DFT results

According to vdW-DF, B2ClBr5 in Pm, No. 6 has a formation energy from the elements of -0.86 eV atom⁻¹.
According to DFT (PBEsol), Ru3Pt3GeSi2 in P-62m, No. 189 has a volume of 14.2 Å3/atom.
At the HSE06 hybrid DFT level, CrF3 in R-3c, No. 167 shows a formation energy from the elements of -3.05 eV atom⁻¹. Experimentally, it has a formation enthalpy of -1159 kJ/mol (hexagonal, 298 K).
According to rVV10, Sn2Ge2Se3Te in Pm, No. 6 (+4.5% strain applied along the [010] axis) has a calculated energy band gap of 0.60 eV.
According to GW (G0W0 from PBEsol), AlMn in Pm-3m, No. 221 has a DOS within ~0.2 eV of EF of 1.199 states/eV per atom and a spin polarisation of the electronic states near the Fermi level of -46.33 %.
At the rVV10 level, AlSc2GaN4 in Cm, No. 8 shows a mh* (harmonic average over directions) of 0.447 m0.
At the r2SCAN meta-GGA level, ZnPd7 in Fm-3m, No. 225 shows a lowest q = 0 optical phonon frequency ν_opt (minus sign if imaginary) of 81.54 cm^-1.
According to SevenNet-l3i5 (machine-learned potential), AuCs5O2Te in P4/mmm, No. 123 has a formation energy from the elements of -1.04 eV atom⁻¹.